Computed values

G0W0 from r²SCAN predicts that NaSi3BO8 (space group P-1) has a theoretical E_g^G₀W₀ of 9.08 eV.

G0W0 from r²SCAN gives trigonal PbCdTeO6 (space group #149) a theoretical E_g^G₀W₀ of 2.44 eV.

G0W0 from r²SCAN predicts that NaYP2S6 (space group C2) has a theoretical E_g^G₀W₀ of 4.19 eV.

G0W0 from r²SCAN gives orthorhombic CsBa3(CN2)(N3)F4 (space group #18) a theoretical E_g^G₀W₀ of 5.62 eV.

G0W0 from r²SCAN predicts that LuN (space group Fm-3m) has a theoretical E_g^G₀W₀ of 0.74 eV. When it is measured, the band gap is 1.6 eV (rock-salt).

G0W0 from r²SCAN predicts that trigonal Ca4Bi9CdSbO30 (space group #143) has a theoretical E_g^G₀W₀ of 2.71 eV.

G0W0 from r²SCAN predicts that rhombohedral Na2Th8(CN2)5N8 (space group #166) has a theoretical E_g^G₀W₀ of 3.04 eV.

G0W0 from r²SCAN predicts that tetragonal HgBeO2 (space group #119) has a theoretical E_g^G₀W₀ of 2.08 eV.